Calculations on N_O-Li_Mg in rock-salt MgO (charge -1, spin 1/2, about C4v symmetry, nucleus: O with 1 Li at 2.04 Å and 5 Mg at 2.04 to 2.08 Å, 4.27 Å from the atom with the most spin) with PBEsol on HSE06 geometries yield an isotropic ¹⁷O hyperfine coupling a of -0.65 MHz, an axial ¹⁷O hyperfine coupling b (A∥ = a + 2b) of -0.49 MHz, a quadrupole coupling eQVzz/h of ¹⁷O of 0.57 MHz and a net spin on the atom (in its Voronoi cell) of 0.002 electrons. Calculations on a Si atom (bonded to 1 H at 1.79 Å and 4 C at 1.90 to 1.95 Å; bonded to the added H; 5.8 Å into the 4H-SiC from the interface at the Si face (0001) of 4H-SiC) at interstitial H (charge -1; 5.2 Å into the 4H-SiC from the interface at the Si face (0001) of 4H-SiC) in a stack of Al₂O₃/4H-SiC(0001) stack with HSE06 ΔSCF (remark: atoms' shifts narrowly missed their lab check; one small model of the interface; the frozen core made Si's shifts 12% too large in test molecules) yield a core-level Si 2p binding-energy shift (relative to the same atom without the defect) of -0.52 eV. Calculations on Ti_Si-C_Si in 4H-SiC (4H polytype, charge -1, spin 1/2, on the quasi-cubic site of Si and the quasi-cubic site of Si, about C1 symmetry, nucleus: Si with 4 C at 1.84 to 1.91 Å, 3.01 Å from the atom with the most spin) with r²SCAN on HSE06 geometries yield a net spin on the atom (in its Voronoi cell) of 0.011 electrons. Calculations on the reaction CoCp(CO)2* → Co(cyclo[CCHCHCHCH])(CO)2* + H* on Co/Si-terminated CoSi2(110) with rev-vdW-DF2 (remark: this method puts whole depositions too far uphill) yield a reaction energy (each species adsorbed separately) of -0.49 eV. With BEEF-vdW on rescaled rev-vdW-DF2 geometries, we obtain for inward diffusion of B at the Al/Rh-terminated RhAl(110) surface (1.3 B atoms/nm², from its most stable site on the surface to that up to 2.15 Å deep) (remark: not checked against measurements; run without spin, though it may be magnetic) an overall barrier (without zero-point energy) of 0.85 eV. With r²SCAN, we obtain for TiAl₃ in I4/mmm (D0₂₂, uniaxial tension along [100], other stresses relaxed) a shortest Ti-Al distance (among the unstrained crystal's neighbours, at the highest stress) of 2.79 Å, a longest Ti-Al distance (among the unstrained crystal's neighbours, at the highest stress) of 3.05 Å, a shortest Al-Al distance (among the unstrained crystal's neighbours, at the highest stress) of 2.8 Å and a longest Al-Al distance (among the unstrained crystal's neighbours, at the highest stress) of 3.03 Å. With rev-vdW-DF2//r²SCAN+rVV10, we obtain for GaN(101̄0), initially unterminated, after 2.0 N/nm² were exchanged for 3 F each (0.99 nm² surface cell) a shift of the vacuum level from the unmodified surface (against the potential deep in the slab) of 2.32 eV. Calculations on a surface N atom (bonded to 3 Ti, and to C of the adsorbate; 0.2 Å above the adsorbate-free surface's top heavy atom) beside intact adsorbed CO on TiN(111), with a full layer of NH in the places of the next N (coverage 1.08 per nm²) with r²SCAN+rVV10 (remark: an idealized termination; a bond of the surface opens) yield a shortest bond length N-Ti of 2.18 Å, a longest bond length N-Ti of 2.22 Å and a bond length N-C (to the adsorbate) of 1.21 Å. With rev-vdW-DF2//r²SCAN+rVV10, we obtain for adsorbed O₂ on bare amorphous HfO₂ (not dissociated, surface concentration 0.84E14 cm-2) (remark: not checked against measurements; one small patch, and a learned potential made the glass) an adsorption energy (negative if bound) of -0.29 eV. Calculations on an O atom (bonded to 1 Ga and 3 Zn; 3.06 Å from the defect) at interstitial H (charge -1; as H on metal; nearest metals Zn at 1.7 Å, Ga at 1.7 Å, Ga at 2.8 Å, Ga at 3.0 Å and Ga at 3.4 Å) in amorphous Ga-Zn oxide (Ga:Zn = 2:1) with r²SCAN (remark: not checked against measurements; a learned potential made the glass; usually not the lowest form at this charge; without the cell's charged background, about 0.2 eV higher per unit of positive charge; with the core hole its sign may differ) yield an initial-state O 1s binding-energy shift (relative to its element's mean in the defect-free film) of 1.08 eV and an initial-state O 1s binding-energy shift (relative to the same atom without the defect) of 0.07 eV. Calculations on the point defect W_Sn in alpha-SnO with DD-RSH-CAM (remark: an unsure finite-size correction; spin-orbit coupling matters here, and is left out; less sure for a partly filled d or f shell; the host's gap may be too wide; this method missed its lab check) yield a transition level above valence band (+2/+1) of 0.44 eV. Calculations on W(NtBu)2(NMe2)2 adsorbed on bare Cu2O(111) (coverage 0.81 per nm², intact) with r²SCAN+rVV10 (remark: not checked against measurements) yield an adsorption energy (negative if bound) of -3.49 eV. Calculations on the reaction AlI2* + F* + SiI4(g) → AlI3* + SiFI3(g) at a top Al atom (originally bonded to 6 F) on 6-coordinate surface site on α-AlF₃(011̄2) (1.92 nm² surface cell) with HSE06-D3(BJ)//r²SCAN+rVV10 (remark: not checked against measurements; a state may be metastable) yield a reaction energy of the ligand's uptake of 1.44 eV. Calculations on a parallel bilayer of MgCl2 on PtS2 sliding from AbC AbC to AbC BcA stacking (sites lettered from the bottom, anions in capitals, strained to a common lattice) with LDA (remark: not checked against measurements) yield a lattice constant of 3.532 Å, a change in the electrostatic potential step (vacuum above minus below) of -109.9 mV, a switchable 2D polarization (half the magnitude of the change in the vertical dipole per area) of 0.487 pC/m, a sliding barrier (out of AbC AbC stacking) of 12.35 meV per unit cell, a sliding barrier per area (out of AbC AbC stacking) of 1.144 meV/Å² and a sliding barrier (out of AbC BcA stacking) of 11.94 meV per unit cell. With r²SCAN on HSE06 geometries, we obtain for Hᵢ-Si_Al in theta-Al₂O₃ (charge +1, spin 1/2, on the Al site with 4 O at a mean 1.77 Å, about C1 symmetry, nucleus: Al with 6 O at 1.86 to 1.99 Å, 4.0 Å from the atom with the most spin) (remark: this charge is never the stable one) a quadrupole coupling eQVzz/h of ²⁷Al of 3.42 MHz and a net spin on the atom (in its Voronoi cell) of 0.007 electrons. With HSE06 on r²SCAN geometries, we obtain for an excess Ga atom in non-crystalline TiO₂ (E_F = (E_VBM + E_CBM)/2) (remark: not checked against measurements; a learned potential made the glass) a most stable charge state of 3 e. With HSE06, we obtain for Mg_Hf-C_O in HfZrO₄ in Pc (polar orthorhombic phase, Hf and Zr in alternate (001) planes, charge -1, spin 1/2, on the O site with 2 Hf and 1 Zr at a mean 2.11 Å, about C1 symmetry, nucleus: O with 2 Hf at 2.06 to 2.38 Å and 2 Zr at 2.14 to 2.18 Å, 2.51 Å from the atom with the most spin) a principal ¹⁷O hyperfine value (smallest in size) of -22.5 MHz, a principal ¹⁷O hyperfine value (middle in size) of -22.8 MHz, a principal ¹⁷O hyperfine value (largest in size) of -39.6 MHz and a core-polarization part of the isotropic ¹⁷O hyperfine coupling of 3.97 MHz. With r²SCAN on r²SCAN+rVV10 geometries, we obtain for a surface N atom (bonded to 2 H and Si, and to Si of the adsorbate; level with the adsorbate-free surface's top heavy atom) beside intact adsorbed SiCl4 on (NH₂ + H)/Si(100)-(2×1) (one pair per dimer, all NH₂ on one side of the row) (coverage 0.85 × 10¹⁴ cm⁻²) a Bader charge of N (ground state) of -1.69 e and a Bader charge of N (with the core hole, counting its charge) of -1.50 e. With HSE06, we obtain for Ge on Zr's site next to N on O's site in monoclinic ZrO2 in P21/c (charge 0, spin 1/2, on the O site with 3 Zr at a mean 2.09 Å, about C1 symmetry, nucleus: O with 3 Zr at 2.03 to 2.17 Å, 3.01 Å from the atom with the most spin) (remark: this charge is never the stable one) a principal ¹⁷O hyperfine value (smallest in size) of -1.17 MHz, a principal ¹⁷O hyperfine value (middle in size) of -1.42 MHz, a principal ¹⁷O hyperfine value (largest in size) of -10.4 MHz and a core-polarization part of the isotropic ¹⁷O hyperfine coupling of 2.40 MHz. Calculations on an O atom (bonded to 2 Ga and 1 Zn; 2.79 Å from the defect) at an O vacancy with one H 2.1 Å away (charge -1; as H on metal; the missing O was bonded to 3 Ga; the metals nearest to the vacant site are Ga at 1.5 Å, Ga at 1.7 Å, Ga at 2.5 Å, Ga at 3.5 Å and Zn at 3.5 Å) in a-GaZnO (Ga:Zn = 5:1) with LAK on r²SCAN geometries (remark: such values missed their lab check; a learned potential made the glass; metals trap two of the electrons) yield a quadrupole coupling C_Q of ¹⁷O of -4.85 MHz. Calculations on an O atom (neighbours Ga at 1.90 Å (which has 4 O), Ga at 1.93 Å (4 O), Ga at 1.97 Å (4 O); 1.5 Å from the defect) at an O vacancy (charge +2; the missing O was bonded to 3 Ga; nearest metals Ga at 1.4 Å, Ga at 2.2 Å, Ga at 2.4 Å, Ga at 3.4 Å and Ga at 3.5 Å) in a-InGaO (In:Ga = 1:5) with HSE06 on r²SCAN geometries (remark: such values missed their lab check; a learned potential made the glass; the structure isn't a minimum in HSE06; includes a lasting rearrangement of the glass) yield a quadrupole coupling C_Q of ¹⁷O of 4.98 MHz and a field-gradient asymmetry η of 0.35. Calculations on a 4-atom rhenium cluster supported on β-Si₃N₄(101̄0) bearing 4.5 NH₂ and 4.5 NH per square nanometre (non-reacted adsorption configuration) with r²SCAN+rVV10 (remark: this method missed its lab check; may include a change of the surface itself; rests on an intact structure that is metastable against reacting with the surface) yield an energy of the heaped or upright form less the flat-lying form of -0.68 eV. With ωB97M-V/SMD//B3LYP-D4, we obtain for the breaking in water of the silicon–oxygen bond of SiF₃-OSiH₃, a cluster mimicking SiO₂, by NH₂OH binding through its own oxygen (associative pathway, 3 additional explicit waters, etchant concentration 1 mol/L) (remark: this method missed its lab check) an electronic energy of the reactant complex relative to the separated reactants of -32.7 kJ/mol, an electronic energy of the first transition state relative to the separated reactants (Si-O forms) of -33.0 kJ/mol, an electronic energy of the first intermediate relative to the separated reactants (adduct) of -39.2 kJ/mol, an electronic energy of the second transition state relative to the separated reactants (H transfer) of -26.0 kJ/mol, an electronic energy of the second intermediate relative to the separated reactants (adduct) of -79.7 kJ/mol and an electronic energy of the third transition state relative to the separated reactants (Si-O forms) of -67.5 kJ/mol. Calculations on diamond (Fd-3m structure) in which antimony substitutes for 1.56% of the carbon atoms (2.8×10²¹ impurities per cubic centimeter) (without spin-orbit coupling, periodic arrangement of neutral dopant atoms, undoped bulk r2SCAN cell dimensions) with LAK on r²SCAN geometries (remark: not checked against measurements) yield a number of free electrons per dopant of 1. Calculations on F⁻-mediated splitting of TaO(OH)₂-OTaO(OH)₂ (Ta₂O₅ model cluster) at its Ta–O bond under aqueous conditions (explicit solvation by 4 further H2O, 1 mol dm⁻³ etchant, mechanism in which the metal first coordinates the new ligand) with B3LYP-D4/C-PCM (remark: this method missed its lab check; the metal has fewer neighbors than in many solids, so may react far more easily than its film; the metal may hold too few waters; ωB97M-V's barriers on metals are below measured ones; forms with a further bridge, which can be much lower, were left out) yield a Gibbs energy rise at 25 °C (between the two points that set ωB97M-V's barrier) of 55.4 kJ/mol. Calculations on the gas-phase dissociative electron attachment e⁻ + ZrCl4(NCMe) → ZrCl3(NCMe) + Cl⁻ (NCMe: acetonitrile) with r²SCAN-D4//ωB97X-D3(BJ) (remark: not checked against measurements) yield a thermochemical threshold energy at 0 K of 0.76 eV. Calculations on near-interface N_O in an a-Al₂O₃/a-In₃GaZn₂O₈ stack (layer: amorphous Al₂O₃, distance from interface 1: 5.3 Å, bonded atoms: 4 Al) with r²SCAN (remark: one site in one model; one charge is only metastable; the same calculation in HSE06 missed its lab check) yield a transition level above valence band of amorphous In3GaZn2O8 (0/-1) of 1.20 eV. Calculations on an In atom (bonded to 6 O at 2.06 to 2.53 Å) in a-InGaO (In:Ga = 2:1) (pristine structure from quench run 3) with HSE06 on r²SCAN geometries (remark: such values missed their lab check, which had only other elements; a learned potential made the glass; the sign means little, as η is near 1) yield a quadrupole coupling C_Q of ¹¹⁵In of -188 MHz. Calculations on an O atom (bonded to 2 In and 1 Ga; 2.74 Å from the defect) at an O vacancy holding one H (charge -1; as H on metal; the missing O was bonded to 2 In, 1 Ga and 1 Zn; nearest metals Zn at 2.0 Å, In at 2.2 Å, In at 2.3 Å, Ga at 2.5 Å and Ga at 3.3 Å) in amorphous InGaZnO_x (In/Ga/Zn molar ratio 4/1/1) with r²SCAN (remark: not checked against measurements; a learned potential made the glass; it may ionize in a larger cell; metals trap two of the electrons, and in HSE06 such forms are almost never as stable as charge +1; without the cell's charged background, about 0.2 eV higher per unit of positive charge; with the core hole its sign may differ) yield an initial-state O 1s binding-energy shift (relative to its element's mean in the defect-free film) of -0.22 eV and an initial-state O 1s binding-energy shift (relative to the same atom without the defect) of -0.33 eV. With r²SCAN, we obtain for F trapped at a vacancy of Ru in RuTi in Pm-3m (F next to 1 Ru and 4 Ti) a Bader charge of F of -0.82 e and a Bader volume of F of 9.3 Å³. With LAK on r²SCAN geometries, we obtain for an O atom (bonded to 1 Ga and 3 Zn; 2.88 Å from the defect) at interstitial H (charge -1; as a hydroxyl; nearest metals Ga at 2.3 Å, Zn at 2.4 Å, Zn at 2.6 Å, Zn at 2.7 Å and Zn at 3.0 Å) in a-GaZnO (Ga:Zn = 1:2) (remark: such values missed their lab check; a learned potential made the glass; metals trap two of the electrons, and in HSE06 such forms are almost never as stable as charge +1; includes a lasting rearrangement of the glass) a quadrupole coupling C_Q of ¹⁷O of -2.81 MHz. With PBEsol on r²SCAN geometries, we obtain for the recoil ejection of Mo from the surface of N-modified Mo(100) (7.6 N nm⁻² added to the bare surface) (0 K, 0.79 nm² cell, Mo kicked outward along the normal, 9 Mo-Mo and 4 Mo-N bonds to the surface, 0.35 Å below the topmost atom) (remark: the same calculation in r2SCAN missed its lab check on differences between elements' cohesive energies) a frozen-atom removal energy (to take neutral Mo far away with every atom frozen) of 9.23 eV.